Simulation summary

[PET-OMAD-S (machine-learned potential)] As1 Cd2 P3 Sn2 [Cm]: ΔHf = -0.06 eV/atom